DFT results

We ran HSE06 + Boltzmann transport with a constant mean free path on tetragonal Hf2Pt3 intermetallic in I4/mmm (r2SCAN lattice parameters and atomic positions) (remark: not checked against measurements; the lattice has imaginary phonons at 295 K in one or more functionals) and found that its orbital magnetoresistance with the field perpendicular to the current (three-axis average, field × mean free path = 100 T nm) is 1.0 %, its orbital magnetoresistance with the field perpendicular to the current (three-axis average, field × mean free path = 1000 T nm) is 36 %, its orbital LMR at B × MFP = 100 T nm (mean of three axes) is 0.23 % and its orbital LMR at B × MFP = 1000 T nm (mean of three axes) is 8.9 %.

We ran LAK + Boltzmann transport with a constant mean free path on cubic BaAl2 intermetallic in Fd-3m (r2SCAN lattice parameters and atomic positions) (remark: not checked against measurements) and found that its orbital magnetoresistance with the field perpendicular to the current (three-axis average, field × mean free path = 100 T nm) is 1.2 %, its orbital magnetoresistance with the field perpendicular to the current (three-axis average, field × mean free path = 1000 T nm) is 40 %, its orbital LMR at B × MFP = 100 T nm (mean of three axes) is 0.44 % and its orbital LMR at B × MFP = 1000 T nm (mean of three axes) is 7.0 %.

We ran r2SCAN+SOC + Boltzmann transport with a constant mean free path on orthorhombic Ba2Bi3 intermetallic in Immm (r2SCAN-relaxed structure, a < b < c) (remark: not checked against measurements; without dispersion, so weakly bound layers or chains may lie too far apart) and found that its orbital magnetoresistance with the field perpendicular to the current (three-axis average, field × mean free path = 100 T nm) is 1.1 %, its orbital magnetoresistance with the field perpendicular to the current (three-axis average, field × mean free path = 1000 T nm) is 28 %, its orbital LMR at B × MFP = 100 T nm (mean of three axes) is 0.61 % and its orbital LMR at B × MFP = 1000 T nm (mean of three axes) is 13 %.

When hexagonal Mg3Au intermetallic in P63/mmc (r2SCAN lattice parameters and atomic positions) is calculated with r2SCAN+SOC + Boltzmann transport with a constant mean free path (remark: not checked against measurements), the orbital magnetoresistance with the field perpendicular to the current (three-axis average, field × mean free path = 100 T nm) is 1.5 %, the orbital magnetoresistance with the field perpendicular to the current (three-axis average, field × mean free path = 1000 T nm) is 40 %, the orbital LMR at B × MFP = 100 T nm (mean of three axes) is 0.36 % and the orbital LMR at B × MFP = 1000 T nm (mean of three axes) is 7.7 %.

We ran HSE06 + Boltzmann transport with a constant mean free path on tetragonal Ti2Cd intermetallic in I4/mmm (r2SCAN lattice parameters and atomic positions) (remark: not checked against measurements) and found that its orbital magnetoresistance with the field perpendicular to the current (three-axis average, field × mean free path = 100 T nm) is 1.9 %, its orbital magnetoresistance with the field perpendicular to the current (three-axis average, field × mean free path = 1000 T nm) is 59 %, its orbital LMR at B × MFP = 100 T nm (mean of three axes) is 0.72 % and its orbital LMR at B × MFP = 1000 T nm (mean of three axes) is 21 %.

We ran HSE06 + Boltzmann transport with a constant mean free path on orthorhombic tantalum nickel germanide (TaNiGe) in Pnma (structure optimized with r2SCAN, axes chosen so that c > a > b) (remark: not checked against measurements) and found that its orbital magnetoresistance with the field perpendicular to the current (three-axis average, field × mean free path = 100 T nm) is 1.5 %, its orbital magnetoresistance with the field perpendicular to the current (three-axis average, field × mean free path = 1000 T nm) is 37 %, its orbital LMR at B × MFP = 100 T nm (mean of three axes) is 0.86 % and its orbital LMR at B × MFP = 1000 T nm (mean of three axes) is 21 %.

We ran r2SCAN + Boltzmann transport with a constant mean free path on NbS3-HP (structure optimized with r2SCAN, axes chosen so that c > a > b) (remark: not checked against measurements; without dispersion, so weakly bound layers or chains may lie too far apart) and found that its orbital magnetoresistance with the field perpendicular to the current (three-axis average, field × mean free path = 100 T nm) is 2.5 %, its orbital magnetoresistance with the field perpendicular to the current (three-axis average, field × mean free path = 1000 T nm) is 150 %, its orbital LMR at B × MFP = 100 T nm (mean of three axes) is 1.3 % and its orbital LMR at B × MFP = 1000 T nm (mean of three axes) is 37 %.

We ran r2SCAN+SOC + Boltzmann transport with a constant mean free path on C54 TiGe2 in Fddd (r2SCAN structure, axes a < b < c) (remark: not checked against measurements) and found that its orbital magnetoresistance with the field perpendicular to the current (three-axis average, field × mean free path = 100 T nm) is 0.71 %, its orbital magnetoresistance with the field perpendicular to the current (three-axis average, field × mean free path = 1000 T nm) is 27 %, its orbital LMR at B × MFP = 100 T nm (mean of three axes) is 0.32 % and its orbital LMR at B × MFP = 1000 T nm (mean of three axes) is 11 %.

We ran PBEsol + Boltzmann transport with a constant mean free path on cubic lithium gold antimonide (Li2AuSb) in F-43m (r2SCAN lattice parameters and atomic positions) (remark: not checked against measurements; the lattice has imaginary phonons at 295 K in one or more functionals) and found that its orbital magnetoresistance with the field perpendicular to the current (three-axis average, field × mean free path = 100 T nm) is 4.3 %, its orbital magnetoresistance with the field perpendicular to the current (three-axis average, field × mean free path = 1000 T nm) is 160 %, its orbital LMR at B × MFP = 100 T nm (mean of three axes) is 4.4 % and its orbital LMR at B × MFP = 1000 T nm (mean of three axes) is 110 %.

When MgCu2-type Pt2Ba (r2SCAN lattice parameters and atomic positions) is calculated with r2SCAN+SOC + Boltzmann transport with a constant mean free path (remark: not checked against measurements), the orbital magnetoresistance with the field perpendicular to the current (three-axis average, field × mean free path = 100 T nm) is 1.1 %, the orbital magnetoresistance with the field perpendicular to the current (three-axis average, field × mean free path = 1000 T nm) is 77 %, the orbital LMR at B × MFP = 100 T nm (mean of three axes) is 0.44 % and the orbital LMR at B × MFP = 1000 T nm (mean of three axes) is 19 %.

When HfRh3B in Pm-3m (r2SCAN structure) is calculated with HSE06 + Boltzmann transport with a constant mean free path (remark: not checked against measurements; its Fermi surface is small, so slight doping could change this greatly; it has a gap, or nearly one, in some functional, so may be no metal), the orbital magnetoresistance with the field perpendicular to the current (three-axis average, field × mean free path = 100 T nm) is 4.5 %, the orbital magnetoresistance with the field perpendicular to the current (three-axis average, field × mean free path = 1000 T nm) is 340 %, the orbital LMR at B × MFP = 100 T nm (mean of three axes) is 0.056 % and the orbital LMR at B × MFP = 1000 T nm (mean of three axes) is 0.24 %.

When orthorhombic CaRhIn intermetallic in Pnma (structure optimized with r2SCAN, axes chosen so that c > a > b) is calculated with PBEsol + Boltzmann transport with a constant mean free path (remark: not checked against measurements), the orbital magnetoresistance with the field perpendicular to the current (three-axis average, field × mean free path = 100 T nm) is 3.1 %, the orbital magnetoresistance with the field perpendicular to the current (three-axis average, field × mean free path = 1000 T nm) is 57 %, the orbital LMR at B × MFP = 100 T nm (mean of three axes) is 1.7 % and the orbital LMR at B × MFP = 1000 T nm (mean of three axes) is 27 %.

When orthorhombic lutetium platinum silicide (LuPt2Si) in Pnma (DFT structure at the r2SCAN level, a axis longest and c shortest) is calculated with r2SCAN+SOC + Boltzmann transport with a constant mean free path (remark: not checked against measurements), the orbital magnetoresistance with the field perpendicular to the current (three-axis average, field × mean free path = 100 T nm) is 2.3 %, the orbital magnetoresistance with the field perpendicular to the current (three-axis average, field × mean free path = 1000 T nm) is 59 %, the orbital LMR at B × MFP = 100 T nm (mean of three axes) is 0.83 % and the orbital LMR at B × MFP = 1000 T nm (mean of three axes) is 20 %.

We ran r2SCAN + Boltzmann transport with a constant mean free path on RhGe4 in P3121 (r2SCAN structure) (remark: not checked against measurements) and found that its orbital magnetoresistance with the field perpendicular to the current (three-axis average, field × mean free path = 100 T nm) is 2.0 %, its orbital magnetoresistance with the field perpendicular to the current (three-axis average, field × mean free path = 1000 T nm) is 76 %, its orbital LMR at B × MFP = 100 T nm (mean of three axes) is 1.3 % and its orbital LMR at B × MFP = 1000 T nm (mean of three axes) is 44 %.

We ran LAK + Boltzmann transport with a constant mean free path on TlCu2Te2 in I4/mmm (r2SCAN structure) (remark: not checked against measurements) and found that its orbital magnetoresistance with the field perpendicular to the current (three-axis average, field × mean free path = 100 T nm) is 1.1 %, its orbital magnetoresistance with the field perpendicular to the current (three-axis average, field × mean free path = 1000 T nm) is 42 %, its orbital LMR at B × MFP = 100 T nm (mean of three axes) is 0.77 % and its orbital LMR at B × MFP = 1000 T nm (mean of three axes) is 25 %.

We ran LAK + Boltzmann transport with a constant mean free path on orthorhombic niobium cobalt silicide (NbCoSi) in Pnma (structure optimized with r2SCAN, axes chosen so that c > a > b) (remark: not checked against measurements) and found that its orbital magnetoresistance with the field perpendicular to the current (three-axis average, field × mean free path = 100 T nm) is 2.0 %, its orbital magnetoresistance with the field perpendicular to the current (three-axis average, field × mean free path = 1000 T nm) is 66 %, its orbital LMR at B × MFP = 100 T nm (mean of three axes) is 0.88 % and its orbital LMR at B × MFP = 1000 T nm (mean of three axes) is 20 %.

When hexagonal tantalum nitride (Ta5N6) in P63/mcm (r2SCAN lattice parameters and atomic positions) is calculated with HSE06 + Boltzmann transport with a constant mean free path (remark: not checked against measurements), the orbital magnetoresistance with the field perpendicular to the current (three-axis average, field × mean free path = 100 T nm) is 2.2 %, the orbital magnetoresistance with the field perpendicular to the current (three-axis average, field × mean free path = 1000 T nm) is 38 %, the orbital LMR at B × MFP = 100 T nm (mean of three axes) is 0.99 % and the orbital LMR at B × MFP = 1000 T nm (mean of three axes) is 17 %.

We ran LAK + Boltzmann transport with a constant mean free path on tetragonal lanthanum indium germanide (La2InGe2) in P4/mbm (r2SCAN lattice parameters and atomic positions) (remark: not checked against measurements) and found that its orbital magnetoresistance with the field perpendicular to the current (three-axis average, field × mean free path = 100 T nm) is 1.3 %, its orbital magnetoresistance with the field perpendicular to the current (three-axis average, field × mean free path = 1000 T nm) is 31 %, its orbital LMR at B × MFP = 100 T nm (mean of three axes) is 0.59 % and its orbital LMR at B × MFP = 1000 T nm (mean of three axes) is 15 %.

We ran LAK + Boltzmann transport with a constant mean free path on orthorhombic tantalum nickel arsenide (TaNiAs) in Pnma (structure optimized with r2SCAN, axes chosen so that c > a > b) (remark: not checked against measurements) and found that its orbital magnetoresistance with the field perpendicular to the current (three-axis average, field × mean free path = 100 T nm) is 8.2 %, its orbital magnetoresistance with the field perpendicular to the current (three-axis average, field × mean free path = 1000 T nm) is 210 %, its orbital LMR at B × MFP = 100 T nm (mean of three axes) is 4.1 % and its orbital LMR at B × MFP = 1000 T nm (mean of three axes) is 50 %.

We ran LAK + Boltzmann transport with a constant mean free path on orthorhombic SrHg2 intermetallic in Imma (r2SCAN-relaxed structure, a < b < c) (remark: not checked against measurements) and found that its orbital magnetoresistance with the field perpendicular to the current (three-axis average, field × mean free path = 100 T nm) is 3.1 %, its orbital magnetoresistance with the field perpendicular to the current (three-axis average, field × mean free path = 1000 T nm) is 63 %, its orbital LMR at B × MFP = 100 T nm (mean of three axes) is 1.3 % and its orbital LMR at B × MFP = 1000 T nm (mean of three axes) is 22 %.

We ran LAK + Boltzmann transport with a constant mean free path on tetragonal tantalum ruthenium boride (Ta3Ru5B2) in P4/mbm (r2SCAN lattice parameters and atomic positions) (remark: not checked against measurements) and found that its orbital magnetoresistance with the field perpendicular to the current (three-axis average, field × mean free path = 100 T nm) is 0.17 %, its orbital magnetoresistance with the field perpendicular to the current (three-axis average, field × mean free path = 1000 T nm) is 12 %, its orbital LMR at B × MFP = 100 T nm (mean of three axes) is 0.31 % and its orbital LMR at B × MFP = 1000 T nm (mean of three axes) is 26 %.

We ran HSE06 + Boltzmann transport with a constant mean free path on Hf2Si in I4/mcm (r2SCAN structure) (remark: not checked against measurements) and found that its orbital magnetoresistance with the field perpendicular to the current (three-axis average, field × mean free path = 100 T nm) is 2.7 %, its orbital magnetoresistance with the field perpendicular to the current (three-axis average, field × mean free path = 1000 T nm) is 66 %, its orbital LMR at B × MFP = 100 T nm (mean of three axes) is 1.1 % and its orbital LMR at B × MFP = 1000 T nm (mean of three axes) is 17 %.

We ran r2SCAN + Boltzmann transport with a constant mean free path on tetragonal Y2MgCu2 intermetallic in P4/mbm (r2SCAN lattice parameters and atomic positions) (remark: not checked against measurements) and found that its orbital magnetoresistance with the field perpendicular to the current (three-axis average, field × mean free path = 100 T nm) is 2.5 %, its orbital magnetoresistance with the field perpendicular to the current (three-axis average, field × mean free path = 1000 T nm) is 45 %, its orbital LMR at B × MFP = 100 T nm (mean of three axes) is 1.2 % and its orbital LMR at B × MFP = 1000 T nm (mean of three axes) is 16 %.

We ran r2SCAN + Boltzmann transport with a constant mean free path on orthorhombic RbAu3Ga2 intermetallic in Pnma (r²SCAN geometry, b < c < a setting) (remark: not checked against measurements) and found that its orbital magnetoresistance with the field perpendicular to the current (three-axis average, field × mean free path = 100 T nm) is 3.3 %, its orbital magnetoresistance with the field perpendicular to the current (three-axis average, field × mean free path = 1000 T nm) is 73 %, its orbital LMR at B × MFP = 100 T nm (mean of three axes) is 2.0 % and its orbital LMR at B × MFP = 1000 T nm (mean of three axes) is 27 %.

When hexagonal YNb6Sn6 intermetallic in P6/mmm (r2SCAN lattice parameters and atomic positions) is calculated with PBEsol + Boltzmann transport with a constant mean free path (remark: not checked against measurements), the orbital magnetoresistance with the field perpendicular to the current (three-axis average, field × mean free path = 100 T nm) is 4.0 %, the orbital magnetoresistance with the field perpendicular to the current (three-axis average, field × mean free path = 1000 T nm) is 68 %, the orbital LMR at B × MFP = 100 T nm (mean of three axes) is 1.6 % and the orbital LMR at B × MFP = 1000 T nm (mean of three axes) is 11 %.

When orthorhombic La2Zn5Pb intermetallic in Cmcm (r2SCAN-optimized geometry with lattice parameters a < c < b) is calculated with LAK + Boltzmann transport with a constant mean free path (remark: not checked against measurements), the orbital magnetoresistance with the field perpendicular to the current (three-axis average, field × mean free path = 100 T nm) is 2.5 %, the orbital magnetoresistance with the field perpendicular to the current (three-axis average, field × mean free path = 1000 T nm) is 69 %, the orbital LMR at B × MFP = 100 T nm (mean of three axes) is 1.6 % and the orbital LMR at B × MFP = 1000 T nm (mean of three axes) is 37 %.

We ran LAK + Boltzmann transport with a constant mean free path on InTe in Fm-3m (r2SCAN structure) (remark: not checked against measurements; without dispersion, so weakly bound layers or chains may lie too far apart) and found that its orbital magnetoresistance with the field perpendicular to the current (three-axis average, field × mean free path = 100 T nm) is 0.083 %, its orbital magnetoresistance with the field perpendicular to the current (three-axis average, field × mean free path = 1000 T nm) is 3.8 %, its orbital LMR at B × MFP = 100 T nm (mean of three axes) is 0.023 % and its orbital LMR at B × MFP = 1000 T nm (mean of three axes) is 1.5 %.

We ran PBEsol + Boltzmann transport with a constant mean free path on tetragonal Ca5Ag3 intermetallic in I4/mcm (r2SCAN lattice parameters and atomic positions) (remark: not checked against measurements) and found that its orbital magnetoresistance with the field perpendicular to the current (three-axis average, field × mean free path = 100 T nm) is 7.7 %, its orbital magnetoresistance with the field perpendicular to the current (three-axis average, field × mean free path = 1000 T nm) is 130 %, its orbital LMR at B × MFP = 100 T nm (mean of three axes) is 4.7 % and its orbital LMR at B × MFP = 1000 T nm (mean of three axes) is 50 %.

When rock-salt LaSe in Fm-3m (r2SCAN structure) is calculated with r2SCAN+SOC + Boltzmann transport with a constant mean free path (remark: not checked against measurements; without dispersion, so weakly bound layers or chains may lie too far apart), the orbital magnetoresistance with the field perpendicular to the current (three-axis average, field × mean free path = 100 T nm) is 0.21 %, the orbital magnetoresistance with the field perpendicular to the current (three-axis average, field × mean free path = 1000 T nm) is 5.3 %, the orbital LMR at B × MFP = 100 T nm (mean of three axes) is 0.16 % and the orbital LMR at B × MFP = 1000 T nm (mean of three axes) is 2.1 %.

We ran HSE06 + Boltzmann transport with a constant mean free path on TiAl3-type Ga3Ta (r2SCAN lattice parameters and atomic positions) (remark: not checked against measurements) and found that its orbital magnetoresistance with the field perpendicular to the current (three-axis average, field × mean free path = 100 T nm) is 3.2 %, its orbital magnetoresistance with the field perpendicular to the current (three-axis average, field × mean free path = 1000 T nm) is 79 %, its orbital LMR at B × MFP = 100 T nm (mean of three axes) is 0.78 % and its orbital LMR at B × MFP = 1000 T nm (mean of three axes) is 7.0 %.

When orthorhombic ZrIr intermetallic in Cmcm (r2SCAN-optimized geometry with lattice parameters a < c < b) is calculated with r2SCAN+SOC + Boltzmann transport with a constant mean free path (remark: not checked against measurements), the orbital magnetoresistance with the field perpendicular to the current (three-axis average, field × mean free path = 100 T nm) is 1.2 %, the orbital magnetoresistance with the field perpendicular to the current (three-axis average, field × mean free path = 1000 T nm) is 45 %, the orbital LMR at B × MFP = 100 T nm (mean of three axes) is 0.28 % and the orbital LMR at B × MFP = 1000 T nm (mean of three axes) is 5.3 %.

When tetragonal barium niobium oxide (BaNb7O9) in P4/mmm (r2SCAN lattice parameters and atomic positions) is calculated with PBEsol + Boltzmann transport with a constant mean free path (remark: not checked against measurements), the orbital magnetoresistance with the field perpendicular to the current (three-axis average, field × mean free path = 100 T nm) is 1.7 %, the orbital magnetoresistance with the field perpendicular to the current (three-axis average, field × mean free path = 1000 T nm) is 55 %, the orbital LMR at B × MFP = 100 T nm (mean of three axes) is 0.71 % and the orbital LMR at B × MFP = 1000 T nm (mean of three axes) is 7.5 %.